Simulation summary

We ran r2SCAN on an ordered In0.8Ga0.2As(100) slab (space group I-4) (4.7 Å thick film) and found that its specific surface energy is 0.97 J/m².

We ran HSE06 on La2Rh4AgSn3 (space group C222) and found that its density of electronic states g(E) within roughly 0.4 eV on either side of the Fermi level is 0.441 states/eV per atom.

We ran r²SCAN+D3(BJ) on Hf4Nb2C3N3 (space group P2/m) and found that its density of electronic states g(E) within roughly 0.4 eV on either side of the Fermi level is 0.267 states/eV per atom.

When a NaMn3O6(010) slab (space group C2/m) (4.2 Å thick film) is calculated with r2SCAN, the conduction band minimum below the vacuum level is 5.31 eV.

We ran HSE06 on a neutral missing N atom (next to 4 Hf and 2 Sc) in Sc3Hf5N8 (space group R-3m) (32-atom host supercell) and found that its density of electronic states g(E) within roughly 0.4 eV on either side of the Fermi level is 0.195 states/eV per atom.

We ran optB88-vdW on an Au-on-Zn substitution in chalcopyrite zinc tin arsenide (space group I-42d) (on 1 of 8 sublattice sites) (remark: doubtful: it includes the strain energy of another functional's geometry) and found that its substitutional energy is 1.02 eV.

When a two-dimensional (2D) nanosheet of ordered W0.6Mo0.4S2 (space group Cm) (1L) is calculated with HISS, the calculated E_gap is 2.26 eV.

When a Ge-on-Cu substitution in cuprite (copper(I) oxide) (doped with 6.25% germanium) is calculated with mBEEF, the calculated energy of the lowest unoccupied state relative to the highest occupied state is 0.000 eV.

We ran PBEsol on a neutral Ga-on-In antisite defect in ordered In0.25Ga0.25Al0.5N (space group C2/m) (32-atom host supercell) and found that its calculated maximum bandgap in the neighbourhood of the Fermi energy is 1.947 eV and its calculated energy of the lowest unoccupied state relative to the highest occupied state is 1.947 eV.

We ran PBEsol on a Ge3SSeTe(010) slab (space group Cm) (7.9 Å thick film) and found that its specific surface energy is 0.32 J/m².

We ran r2SCAN on Cs2Te3 (space group Cmc2_1) and found that its formation energy from the elements is -0.92 eV atom⁻¹.

When ordered Sc0.25In0.5Al0.25N (space group R3m) is calculated with PBEsol, the formation energy from the elements is -0.68 eV atom⁻¹.